{"compound": "reaction [Ru(C2H3O2)(H2O)5]²⁺ ⇌ [Ru(C2H3O2)(OH)(H2O)4]⁺ + H⁺ in aqueous solution", "system": "ligand, in any protonation state: acetate", "method": "ωB97M-V/SMD//B3LYP-D4 with 12 explicit outer waters", "remark": "this method missed its lab check; the method's mean absolute error on like measurements is 1.6 log units; a structure keeps a stray imaginary mode", "pKa (25 °C)": 2.7, "standard Gibbs free energy of reaction at 25 °C [kJ/mol]": 15.2}
{"compound": "gas-phase dissociation AlMe2(iBu)⁻ → AlMe(iBu)⁻ + CH3", "method": "ωB97M-V//ωB97X-D3(BJ)", "remark": "not checked against measurements; the ion is at best metastable", "0 K dissociation energy [eV]": 2.47}
{"compound": "amorphous In-Zn-O with In:Zn = 1:3", "system": "O atom (bonded to 1 In and 3 Zn; 2.90 Å from the defect) at interstitial H (charge -1; as H on metal; nearest metals Zn at 1.6 Å, Zn at 1.9 Å, In at 2.7 Å, Zn at 2.9 Å and Zn at 2.9 Å)", "method": "DFT (r2SCAN)", "remark": "not checked against measurements; a learned potential made the glass; usually not the lowest form at this charge; includes a lasting rearrangement of the glass; without the cell's charged background, about 0.2 eV higher per unit of positive charge; with the core hole its sign may differ", "O 1s binding energy shift in the initial-state approximation, relative to the O mean in the pristine film [eV]": 0.07, "defect-induced initial-state shift in the O 1s binding energy of the same atom [eV]": 0.15}
{"compound": "NaCl-type AlN with 16.7% Be and 16.7% Hf substitution on the cation sublattice", "system": "cell and ions relaxed to zero stress, single Al32Be8Hf8N48 SQS cell", "method": "DFT (r2SCAN)", "remark": "not checked against measurements", "unit-cell dimension a [Å]": 4.155}
{"compound": "one Bi atom on free-standing monolayer 1H-WS2 with two neighbouring empty S columns", "method": "RPBE on r2SCAN+rVV10 geometries", "remark": "the same calculation in r2SCAN+rVV10 missed its lab check", "E_TS (through-sheet penetration, free atom = 0) [eV]": 3.35, "relative energy of the pass-through transition state (zero: adatom on pristine sheet) [eV]": 3.28}
{"compound": "isolated neutral Sr–Ir atom pair", "system": "lowest state found, a positive value means Ir is the positive end of the dipole", "method": "scalar-relativistic r2SCAN", "dipole moment at R = 0.8 Å [D]": -3.18, "dipole moment at R = 0.9 Å [D]": -2.59, "dipole moment at R = 1 Å [D]": -2.84, "dipole moment at R = 1.1 Å [D]": -3.23, "dipole moment at R = 1.2 Å [D]": -3.65, "dipole moment at R = 1.3 Å [D]": -4.10}
{"compound": "single Co atom on freestanding h-BN monolayer with a 21.8° tilt grain boundary of pentagon-heptagon (5-7) pairs containing N-N bonds", "method": "RPBE on r2SCAN+rVV10 geometries", "remark": "the same calculation in r2SCAN+rVV10 missed its lab check", "binding energy at the most stable site, relative to the free atom (positive = bound) [eV]": 1.50, "relative energy of the deepest site (zero: adatom on pristine sheet) [eV]": -1.50}
{"compound": "SiHBr⁺ formation from gaseous Si(O)HBr⁺ by neutral loss of O", "method": "ωB97M-V//ωB97X-D3(BJ)", "remark": "not checked against measurements; the ion is at best metastable", "0 K dissociation energy [eV]": 4.48}
{"compound": "gas-phase electron-impact dissociative ionization V(NH2) + e⁻ → NH2⁺ + V + 2e⁻", "method": "PBE0-D3(BJ)//ωB97X-D3(BJ)", "remark": "not checked against measurements; a ground state's spin is unsure", "thermodynamic energy threshold E_thr at 0 K [eV]": 14.88}
{"compound": "atomic Mo adsorbed on Mo/N-terminated β-Mo2N(001)", "method": "rev-vdW-DF2", "shortest bond from adsorbate Mo to surface Mo [Å]": 2.54}
{"compound": "one Ne atom on free-standing monolayer h-BN with a four-atom hole (one N and its three neighbours) whose 6 rim atoms are replaced by O", "method": "RPBE-D3(0) on r2SCAN+rVV10 geometries", "remark": "r2SCAN+rVV10 missed its lab check on the few such cases measured", "physisorption energy (negative if bound) [eV]": -0.032}
{"compound": "periclase (MgO)", "system": "lithium dopant on a magnesium site adjacent to an oxygen monovacancy, most stable configuration of each charge state", "method": "hybrid DFT (HSE06)", "remark": "the supercell may bias an open shell's anisotropy; not checked against measurements", "ΔE_f (q = 0) at a hydrostatic volume change ΔV/V_0 = -1.5% [meV]": 10, "ΔE_f (q = 0) at a hydrostatic volume change ΔV/V_0 = +1.5% [meV]": -18, "formation energy shift for q = 0 under -2% in-plane biaxial strain on (001), energetically preferred orientation [meV]": -20, "formation energy shift for q = 0 under +2% in-plane biaxial strain on (001), energetically preferred orientation [meV]": -77, "strain-induced shift in formation energy for the lowest-energy defect orientation, uniaxial stress along [110], -1% strain, q = 0 [meV]": 0, "strain-induced shift in formation energy for the lowest-energy defect orientation, uniaxial stress along [110], +1% strain, q = 0 [meV]": -15}
{"compound": "amorphous phase of In-Ga-Zn-O with 5:1:3 cation stoichiometry", "system": "O atom (bonded to 2 Ga and 1 Zn; 3.88 Å from the defect) at interstitial H (charge +1; as a hydroxyl; nearest metals Zn at 2.4 Å, In at 2.6 Å, Ga at 2.6 Å, In at 2.8 Å and In at 3.1 Å)", "method": "LAK on r2SCAN geometries", "remark": "such values missed their lab check; a learned potential made the glass", "electric quadrupole coupling constant C_Q of the O-17 nucleus [MHz]": 4.16}
{"compound": "(101) face of α-cristobalite (SiO2) bearing 4.9 single silanol groups per square nanometer", "system": "RuO4 adsorbed, supercell area of 1.63 nm²", "method": "r2SCAN+rVV10", "shortest adsorbate–surface O–H distance (O of the adsorbate, H of the surface) [Å]": 2.14, "net charge of the adsorbed molecule by Bader charge analysis [e]": -0.02}
{"compound": "intergranular diffusion of Fe along the Σ5 (310)[001] symmetrical tilt boundary in fcc Cu", "method": "DFT (r2SCAN)", "remark": "this method missed its lab check", "E_a along [001], with any defect formation energy included [eV]": 1.02, "E_a along [1-30], with any defect formation energy included [eV]": 1.26, "activation energy difference relative to bulk diffusion, along the easiest direction [eV]": -0.92, "Q_gb − Q_v + E_seg (minimum over directions, E_seg < 0 for segregation) [eV]": -1.19}
{"compound": "CH4* → CH3* + H* step on an Ru(0001) surface pre-dosed with 6.9 CH3 per nm²", "system": "A = 1.02 nm²", "method": "RPBE//rev-vdW-DF2", "remark": "not checked against measurements", "energy change of the surface reaction, each species adsorbed on its own [eV]": 0.72}